Within r2SCAN+rVV10, a surface Zn atom (bonded to 4 O, and to O of the adsorbate; 1.4 Å below the adsorbate-free surface's top heavy atom) beside reacted HCOOH (split into CHO2 (on Zn) and H (on O)) on hydroxylated wurtzite ZnO(10-10), with 3.0 terminal OH, 3.0 bridging OH and 3.0 H2O per nm² (coverage 0.75 per nm²) (remark: other products may be lower) is found to have a distance from Zn to its nearest bonded O neighbour of 1.98 angstrom, a longest Zn-O bond distance of 2.06 angstrom and a Zn(surface)-O(adsorbate) bond distance of 2.24 angstrom.